Computed values

Pt in Fm-3m, B step (close-packed, with a triangular microfacet) on the (111) surface, unreconstructed, one layer high by LDA on rescaled PBEsol geometries (remark: not checked against measurements; fitted to a few narrow terraces) → step-step repulsion coefficient A (in an energy per length of A/w² for terraces of width w) 1795 meV Å